First-principles data

Σ5 (310)[001] symmetric tilt coincidence-site-lattice boundary in CsCl-type IrAl with W occupying the Ir site, Ir-site substitution at the loosest site, GB area per solute 0.85 nm² by r²SCAN (remark: not checked against measurements) => segregation energy from a substitutional site in bulk IrAl (negative if bound) -0.42 eV